InBP₂ (R3m), Ga dopant on an In site (site 2 of 2), 1 in 8
functional: DFT-HSE06
DOS near EF (about ±0.4 eV): 0.020 states/eV per atom

dinickel silicide, film, in (100) orientation,, about 8 Å thick
functional: DFT-PBEsol
E_vac − EF: 4.85 eV

YSeS (P1)
functional: MS0
V/N: 25.0 Å³ per atom

ZnYPS (R3̄m)
functional: r2SCAN+D3(BJ)-ATM
electron effective mass m*: 0.38 m_0

A15 AlV₃, Be dopant on an Al site, 1 in 8
functional: DFT-HSE06
DOS near EF (about ±0.4 eV): 1.044 states/eV per atom

ordered PdNiAs₀.₅P₀.₅ (P4mm)
functional: PBEsol+DMFT
maximum dynamically screened moment of a d shell in the paramagnetic state: 0.049 μB
largest instantaneous d-shell magnetic moment: 0.989 μB
quasiparticle mass renormalisation: 1.160

Sc8C2O (C2/m), (110) surface, 11.2 Å film
functional: DFT-HSE06
DOS near EF (about ±0.2 eV): 0.732 states/eV per atom

Bi₃Mg₄Rb₄As (I4mm)
functional: DFT-r2SCAN
E_mix (ref. RbMgAs and RbMgBi, both P4/nmm): 13.71 meV per atom

ZnTi₄N₂ (Cmcm), neutral Ti-on-Zn antisite, 42-atom cell, from the pure elements
functional: AM05
remark: doubtful: it includes the strain energy of another functional's geometry
formation enthalpy: 1.92 eV

ordered La₂Si₀.₅Ge₀.₅Br₂ (P2/m)
functional: rev-vdW-DF2
compression modulus: 25 GPa

Zn₆Ag₆Sr (C2/m), Al dopant on a Zn site (site 1 of 2), 1 in 12
functional: HISS
DOS near EF (about ±0.4 eV): 0.262 states/eV per atom

Pb₂GeBr₆ (P3̄1m), two-dimensional (2D) nanosheet, 1 layer
functional: HSE03
electron effective mass m*: 0.32 m_0

CsHSe (R3m)
functional: DFT-PBEsol
V/N: 32.4 Å³ per atom

FeOsBaO₆ (P312)
functional: DFT-r2SCAN
a-axis lattice constant: 5.104 Å
c-axis lattice parameter: 5.648 Å
crystallographic density Dx: 6.247 g/cm3
average nearest-neighbor distance ⟨dNN⟩: 1.961 Å
min. internuclear distance: 1.866 Å

TlSbO₄ (Cmmm)
functional: SOGGA
remark: without LO-TO splitting
highest-frequency Γ mode without LO–TO splitting: 701 cm⁻¹

Al₅W (P6₃22), Ru dopant on a W site, 1 in 6
functional: DFT (LDA)
DOS near EF (about ±0.4 eV): 0.228 states/eV per atom

In13Bi3 (Amm2), neutral Bi vacancy (next to 2 Bi and 10 In), 32-atom cell, Bi-rich
functional: DFT-PBEsol
remark: doubtful
formation enthalpy: 0.24 eV

HfYBa₂O₆ (Fm3̄m), neutral missing Ba atom, 40-atom cell, from the pure elements
functional: SevenNet-0 (machine-learned potential)
formation enthalpy: 7.90 eV

Fe9Pt2Ni (P4/mmm)
functional: TM
DOS near EF (about ±0.4 eV): 0.985 states/eV per atom
DOS spin polarization near EF: -49.08 %
highest spin magnetic moment among all atomic sites: 2.734 μB

SnZnRhIr (F4̄3m), (110) surface, 11.0 Å film
functional: DFT (LDA)
E_vac − EF: 5.17 eV

K₂S₂O₅ (P2₁/m), (010) surface, 12.3 Å film
functional: vdW-DF2
ionization potential: 6.10 eV

MgSnF6 (R-3), (11-20) surface, 10.6 Å film
functional: r2SCAN+SOC
remark: doubtful: it includes the strain energy of another functional's geometry
surface energy γ: 0.76 J m-2

Li2ZnSi (F-43m), (110) surface, 4.2 Å film
functional: DFT-HSE06
remark: doubtful
E_vac − EF: 3.15 eV

ordered PbIn₀.₅Ga₁.₅O₄ (R3̄m)
functional: MACE-MPA-0+D3(BJ) (machine-learned potential)
Hill shear modulus: 16.90 GPa
E_VRH: 48.20 GPa
highest Γ-point phonon frequency of the simulation cell: 610.4 cm⁻¹
E_mix (ref. PbIn₂O₄ and PbGa₂O₄, both Fd3̄m): -15.43 meV per atom
Poisson's ratio (Hill): 0.426
longitudinal acoustic velocity (polycrystalline average): 4.140 km s⁻¹